DFT results

At the RPBE level, SiH₄ adsorbed on the clean C54 TiSi₂(001) surface (adsorbed as the whole molecule, 0.64 per square nanometre) (remark: the thin slab distorts; the surface is metastable, as it has a lower form) shows a shortest bond from adsorbate H to surface Ti of 1.87 Å.
According to r2SCAN+rVV10, the reaction O-Ta(NtBu)(NEt2)2* + H2O → O-Ta(NtBu)(NEt2)(OH)* + HNEt2 (co-reactant's ligand exchange; following O-H* + Ta(NtBu)(NEt2)3 → O-Ta(NtBu)(NEt2)2* + HNEt2; the grafted Ta is bonded to two O of the surface) on amorphous InGaZnO₄ with 6.9 OH groups per square nanometer (1.16 nm² supercell) (remark: not checked against measurements; one patch of a glass that a learned potential made; the reference surface relaxed to a lower form) has an adsorption energy before reaction (negative if bound) of -1.01 eV, a reaction energy (from the separated reactants to the separated products) of -0.17 eV, a reaction energy (from the separated reactants to the separated products, at the best site found) of -0.41 eV, a reaction energy (from the separated reactants to the adsorbed products, before desorption) of -0.83 eV and a desorption energy of the gaseous product of 0.66 eV.